Computed values

Q: What does r2SCAN give for wurtzite AlN:Zn (6.25% of cation sites) with compensating N vacancies (2.08% of N sites) (zero external stress, random alloy modelled by one Al45Zn3N47 SQS) (remark: the same calculation in r2SCAN+rVV10 missed its lab check)?
A: The high-frequency dielectric constant perpendicular to the c axis is 4.31 and the ion-clamped dielectric constant parallel to c is 4.56.

Q: What does LDA give for wurtzite-type AlN with yttrium substituted on 8.33% of the cation sites ((0001) film, 0% epitaxial strain, one Al44Y4N48 SQS supercell) (remark: the same calculation in r2SCAN+rVV10 missed its lab check)?
A: The high-frequency dielectric constant perpendicular to the c axis is 4.76 and the ion-clamped dielectric constant parallel to c is 4.95.

Task: estimate the r2SCAN+rVV10 result for wurtzite-type Al0.75Sc0.25N with yttrium substituted on 4.17% of the cation sites (zero external stress, random alloy modelled by one Al34Sc12Y2N48 SQS) (remark: this method missed its lab check).
Answer: high-frequency dielectric constant perpendicular to the c axis 4.92 and ion-clamped dielectric constant parallel to c 5.10

Q: What does LDA give for wurtzite-type AlN with boron substituted on 4.17% of the cation sites (zero external stress, random alloy modelled by one Al46B2N48 SQS) (remark: the same calculation in r2SCAN+rVV10 missed its lab check)?
A: The high-frequency dielectric constant perpendicular to the c axis is 4.49 and the ion-clamped dielectric constant parallel to c is 4.70.

Q: What does HSE06 give for (Mg, Zr)-codoped wurtzite AlN (12.5% and 12.5% of cation sites, respectively) with alternating doped and undoped basal planes (Al36Mg6Zr6N48 cell at its equilibrium lattice parameters) (remark: the same calculation in r2SCAN+rVV10 missed its lab check)?
A: The high-frequency dielectric constant perpendicular to the c axis is 4.62 and the ion-clamped dielectric constant parallel to c is 4.75.

Q: What does r2SCAN give for wurtzite-type Al0.75Sc0.25N with gallium substituted on 16.7% of the cation sites ((0001) film, -2% epitaxial strain, one Al28Sc12Ga8N48 SQS supercell) (remark: the same calculation in r2SCAN+rVV10 missed its lab check)?
A: The high-frequency dielectric constant perpendicular to the c axis is 4.93 and the ion-clamped dielectric constant parallel to c is 5.14.

Q: What does r2SCAN+rVV10 give for wurtzite-structure AlN containing 12.5 at.% boron and 12.5 at.% gadolinium relative to total cations (zero external stress, random alloy modelled by one Al36B6Gd6N48 SQS) (remark: this method missed its lab check)?
A: The high-frequency dielectric constant perpendicular to the c axis is 4.83 and the ion-clamped dielectric constant parallel to c is 4.91.

Q: What does r2SCAN give for wz-GaN containing compensating V_cation (4.17% of cation sites) and V_N (4.17% of N sites) (Ga46N46 cell at its equilibrium lattice parameters) (remark: the same calculation in r2SCAN+rVV10 missed its lab check)?
A: The high-frequency dielectric constant perpendicular to the c axis is 5.54 and the ion-clamped dielectric constant parallel to c is 5.57.

Task: estimate the PBEsol result for wurtzite AlN with In on 33.3% of the cation sites ((0001) film at 0% biaxial strain, one quasi-random Al32In16N48 cell) (remark: the same calculation in r2SCAN+rVV10 missed its lab check).
Answer: high-frequency dielectric constant perpendicular to the c axis 5.48 and ion-clamped dielectric constant parallel to c 5.75

Q: What does r2SCAN give for wurtzite AlN with Dy on 25% of the cation sites (stress-free, one quasi-random Al36Dy12N48 cell) (remark: the same calculation in r2SCAN+rVV10 missed its lab check)?
A: The high-frequency dielectric constant perpendicular to the c axis is 5.01 and the ion-clamped dielectric constant parallel to c is 5.10.

Task: estimate the r2SCAN+rVV10 result for wurtzite ZnO alloyed with Mg at 25% of cation sites, where Mg-containing and Mg-free basal cation planes alternate (Zn36Mg12O48 cell at its equilibrium lattice parameters) (remark: this method missed its lab check).
Answer: high-frequency dielectric constant perpendicular to the c axis 3.83 and ion-clamped dielectric constant parallel to c 3.87

Q: What does r2SCAN give for wurtzite Al0.67Sc0.33N with O on 12.5% of the anion sites and compensating vacancies on 4.17% of the cation sites (stress-free, one quasi-random Al30Sc16N42O6 cell) (remark: the same calculation in r2SCAN+rVV10 missed its lab check)?
A: The high-frequency dielectric constant perpendicular to the c axis is 4.71 and the ion-clamped dielectric constant parallel to c is 4.85.

Task: estimate the r2SCAN+rVV10 result for wurtzite-structure AlN containing 25 at.% calcium and 25 at.% zirconium relative to total cations (zero external stress, random alloy modelled by one Al24Ca12Zr12N48 SQS) (remark: this method missed its lab check).
Answer: high-frequency dielectric constant perpendicular to the c axis 5.42 and ion-clamped dielectric constant parallel to c 5.59

Q: What does LDA give for wurtzite AlN with Ca on 16.7% of the cation sites and Hf on 16.7% of the cation sites ((0001) film at -3% biaxial strain, one quasi-random Al32Ca8Hf8N48 cell) (remark: the same calculation in r2SCAN+rVV10 missed its lab check)?
A: The high-frequency dielectric constant perpendicular to the c axis is 5.41 and the ion-clamped dielectric constant parallel to c is 5.58.

Task: estimate the r2SCAN+rVV10 result for wurtzite AlN with In on 16.7% of the cation sites, with the dopants confined to every second basal plane (stress-free, Al40In8N48 cell) (remark: this method missed its lab check).
Answer: high-frequency dielectric constant perpendicular to the c axis 4.58 and ion-clamped dielectric constant parallel to c 4.80

Task: estimate the LDA result for wurtzite Al0.75Sc0.25N doped with Ge (12.5% of cation sites), charge-compensated by cation vacancies (4.17% of cation sites) (zero external stress, random alloy modelled by one Al28Sc12Ge6N48 SQS) (remark: the same calculation in r2SCAN+rVV10 missed its lab check).
Answer: high-frequency dielectric constant perpendicular to the c axis 5.32 and ion-clamped dielectric constant parallel to c 5.57

Q: What does HSE06 give for wurtzite-structure GaN containing 8.33 at.% strontium and 8.33 at.% germanium relative to total cations (zero external stress, random alloy modelled by one Ga40Sr4Ge4N48 SQS) (remark: the same calculation in r2SCAN+rVV10 missed its lab check)?
A: The high-frequency dielectric constant perpendicular to the c axis is 5.27 and the ion-clamped dielectric constant parallel to c is 5.40.

Task: estimate the PBEsol result for wurtzite Al0.75Sc0.25N:Zn (6.25% of cation sites) with compensating N vacancies (2.08% of N sites) (zero external stress, random alloy modelled by one Al33Sc12Zn3N47 SQS) (remark: the same calculation in r2SCAN+rVV10 missed its lab check).
Answer: high-frequency dielectric constant perpendicular to the c axis 5.35 and ion-clamped dielectric constant parallel to c 5.68

Q: What does LDA give for wurtzite-type ZnO with beryllium substituted on 41.7% of the cation sites (zero external stress, random alloy modelled by one Zn28Be20O48 SQS) (remark: the same calculation in r2SCAN+rVV10 missed its lab check)?
A: The high-frequency dielectric constant perpendicular to the c axis is 3.91 and the ion-clamped dielectric constant parallel to c is 4.01.

Q: What does LDA give for wurtzite-structure AlN containing 4.17 at.% beryllium and 4.17 at.% germanium relative to total cations (zero external stress, random alloy modelled by one Al44Be2Ge2N48 SQS) (remark: the same calculation in r2SCAN+rVV10 missed its lab check)?
A: The high-frequency dielectric constant perpendicular to the c axis is 4.52 and the ion-clamped dielectric constant parallel to c is 4.74.

Q: What does r2SCAN give for wz-AlN containing compensating V_cation (2.08% of cation sites) and V_N (2.08% of N sites) (Al47N47 cell at its equilibrium lattice parameters) (remark: the same calculation in r2SCAN+rVV10 missed its lab check)?
A: The high-frequency dielectric constant perpendicular to the c axis is 4.25 and the ion-clamped dielectric constant parallel to c is 4.38.

Task: estimate the r2SCAN+rVV10 result for wurtzite-structure AlN containing 12.5 at.% beryllium and 12.5 at.% titanium relative to total cations (zero external stress, random alloy modelled by one Al36Be6Ti6N48 SQS) (remark: this method missed its lab check).
Answer: high-frequency dielectric constant perpendicular to the c axis 4.85 and ion-clamped dielectric constant parallel to c 5.20

Task: estimate the PBEsol result for wurtzite GaN:Be (6.25% of cation sites) with compensating N vacancies (2.08% of N sites) (zero external stress, random alloy modelled by one Ga45Be3N47 SQS) (remark: the same calculation in r2SCAN+rVV10 missed its lab check).
Answer: high-frequency dielectric constant perpendicular to the c axis 5.92 and ion-clamped dielectric constant parallel to c 6.18

Task: estimate the HSE06 result for wurtzite Zn0.67Mg0.33O with 4.17% uncompensated vacancies on the oxygen sublattice (zero external stress, random alloy modelled by one Zn32Mg16O46 SQS) (remark: the same calculation in r2SCAN+rVV10 missed its lab check).
Answer: high-frequency dielectric constant perpendicular to the c axis 3.56 and ion-clamped dielectric constant parallel to c 3.66